Calculated properties

When the band of the N-H stretch of weakly hydrogen-bonded NH bonded to two Si (one mode per cell) at the reacting site after the step N-H* + SiMe3(NMe2) → N-SiMe3* + HNMe2 on NH₂-terminated α-cristobalite SiO₂(101) (4.9 NH₂/nm²) (cell covering 1.6 square nanometres) is calculated with r2SCAN+rVV10 (remark: not checked against measurements; one of several forms of this termination; the product may have lower forms), the IR intensity per cell with the field normal to the surface is 3.5 km/mol. When the etch step Cl2(g) → Cl (on 1 Hf and 1 O) + Cl (on 1 Hf) (Cl2 breaking its Cl-Cl bond) on clean m-HfO₂(1̄11) (simulation cell with a 1.31 nm² cross-section parallel to the surface) is calculated with RPBE//r2SCAN+rVV10 (remark: not checked against measurements; a higher saddle may lie on the way; the saddle covers only a later part of the step; the saddle covers only part of the step), the reverse activation barrier, Ea,rev is 0.30 eV. We ran ωB97X-D3(BJ) on gaseous TeCl3⁻ (singlet, anion of: tellurium trichloride) and found that its harm. freq. (mode 1/6, ascending) is 88 cm^-1, its harm. freq. (mode 2/6, ascending) is 110 cm^-1, its harm. freq. (mode 3/6, ascending) is 141 cm^-1, its harm. freq. (mode 4/6, ascending) is 233 cm^-1, its harm. freq. (mode 5/6, ascending) is 261 cm^-1 and its harm. freq. (mode 6/6, ascending) is 371 cm^-1. We ran r²SCAN on Ga₂O₃ [C2/m] (monoclinic β-gallia structure with a > c > b and β = 104°, sheared along [010] on (001), all other stresses zero) and found that its shear stress based on instantaneous area at a shear strain γ of 14% is 1.41 GPa. When a hydroxyl's O at interstitial H (charge -1; with two electrons trapped on metals) in amorphous indium zinc oxide with an atomic In:Zn ratio of 1:1 is calculated with r2SCAN ΔSCF (remark: a learned potential made the glass; most sites may ionize in a larger cell; some sites aren't minima in HSE06; most sites include a lasting rearrangement of the glass; most sites are probably less stable than at charge +1), the intersite spread in the chemical shift of the O 1s photoelectron binding energy (1σ, 16 sites) is 0.48 eV. When the gas-phase dissociative electron attachment e⁻ + CH3CHFCH3 → iPr + F⁻ (parent molecule: 2-fluoropropane) is calculated with r2SCAN-D4//ωB97X-D3(BJ) (remark: not checked against measurements), the thermochemical reaction threshold ΔE(0 K) is 1.42 eV. We ran scalar-relativistic r2SCAN on an isolated system of one neutral silicon atom and one neutral lutetium atom (Si → Lu (at rest), vs. E_lab, classical scattering on the repulsive part of V(r), lowest state found) (remark: not checked against measurements) and found that its −(1/N)(dE/dx)_n at E = 116 eV is 108 eV Å², its −(1/N)(dE/dx)_n at E = 348 eV is 197 eV Å², its −(1/N)(dE/dx)_n at E = 1161 eV is 337 eV Å² and its −(1/N)(dE/dx)_n at E = 3482 eV is 514 eV Å². When the breaking of the Si-O bond in a cluster model of SiO₂, Si(OH)₃-OSiH₃, on reaction with HF in the aqueous phase (associative pathway, 3 additional explicit waters, etchant concentration 1 mol/L) is calculated with ωB97M-V/C-PCM//B3LYP-D4 (remark: this method missed its lab check; the change with temperature is unreliable), the log10 of the reaction rate per bond in 1/s from the Eyring equation at 80 °C with 1 M etchant is 1.2. When the gas-phase dissociative electron attachment e⁻ + AsMe2(iPr) → AsMe(iPr) + CH3⁻ is calculated with CCSD(T)//ωB97X-D3(BJ) (remark: not checked against measurements), the thermochemical reaction threshold ΔE(0 K) is 2.73 eV. When an In atom (neighbours O at 2.15, 2.20, 2.23, 2.24 and 2.27 Å; H at 1.93 Å; nearest metal In at 3.15 Å; 1.93 Å from the defect) at interstitial H (charge -1; as H on metal; nearest metals In at 1.9 Å, In at 2.0 Å, In at 3.6 Å, In at 3.7 Å and In at 3.7 Å) in low-density amorphous structure of InGaZnO₄ at 5.53 grams per cubic centimetre is calculated with LAK on r2SCAN geometries (remark: such values missed their lab check, which had only other elements; a learned potential made the glass; usually not the lowest form at this charge), the ¹¹⁵In nuclear quadrupole coupling constant (C_Q) is -125 MHz and the EFG tensor asymmetry is 0.60. When an O atom (bonded to 1 Ti at 2.08 Å and 3 Hf at 2.19 to 2.25 Å; 2.8 Å from the defect's centre; 2.1 Å into the monoclinic HfO2(010) from the electrode's outer plane) at an O vacancy (2.0 Å into the monoclinic HfO2(010) from the electrode's outer plane) in a stack of TiN(001)/m-HfO₂(010)/TiN(001) stack with 3.7 extra O atoms per nm² is calculated with r2SCAN ΔSCF (remark: atoms' shifts narrowly missed their lab check; one small model of the interface; includes a wider rearrangement of the stack; atoms move off their sites; the defect has rebonded away from its first site), the XPS binding-energy shift of O 1s from the same atom's defect-free value is 0.34 eV. We ran HSE on interstitial Si in zinc-blende SiGe [F-43m] (an ordered alloy, charge +1, spin 1/2, about C1 symmetry, nucleus: Si with 4 Ge at 2.39 to 2.41 Å, 3.29 Å from the atom with the most spin) (remark: this charge is never the stable one; sensitive to the k-mesh; the isotropic part lacks core polarization) and found that its A_iso(²⁹Si) is -19.4 MHz and its anisotropic part b of the silicon-29 hyperfine interaction (where A∥ = a + 2b) is 0.29 MHz. When N_O in amorphous In-Ga-Zn-O (In:Ga:Zn = 1:2:1) (charge -1, as a nitride ion, with N bonded to Ga at 1.85 Å, Zn at 1.94 Å, In at 2.11 Å, Ga at 2.14 Å) is calculated with r²SCAN (remark: a learned potential made the glass), the highest defect-mode frequency in the harmonic, fixed-host approximation is 748 cm^-1 and the Bader charge q_Bader of that N is -1.58 e. When the gas-phase dissociative ionization e⁻ + SnH2(NMe2)2 → SnH(NMe2)2 + H⁺ + 2 e⁻ is calculated with B2GP-PLYP-D3(BJ)//ωB97X-D3(BJ) (remark: not checked against measurements), the thermochemical reaction threshold ΔE(0 K) is 16.44 eV. We ran PBEsol on r2SCAN+rVV10 geometries on a shorted Hf₀.₅Zr₀.₅O₂-based FeCAP (Pca21 phase, (111) orientation) with V(111) electrodes (6 cation layers thick, ordered alloy, bcc V strained to match the film, abrupt interfaces, single domain, polarization referenced to cubic fluorite) (remark: not checked against measurements; an electrode reconstructed) and found that its electric field across the film thickness (negative when opposing the polarisation) is 1.1 MV/cm. We ran optB88-vdW//rev-vdW-DF2 on Rh(111) with adsorbed CNC(CH₃)NC (remark: the same calculation in rev-vdW-DF2 missed its lab check) and found that its formation energy relative to CH₄(g), NH₃(g) and H₂(g) is 4.63 eV.